Calculated properties

DD-RSH-CAM with spin-orbit coupling predicts that Ag2SiS3 in P2_1/c has a calculated electronic band gap of 3.10 eV.

DFT-HSE06 gives NaTbZnSe3 in Cmcm (remark: 4f levels left out) a calculated min. direct gap of 2.93 eV and a calculated band gap with SOC of 2.76 eV.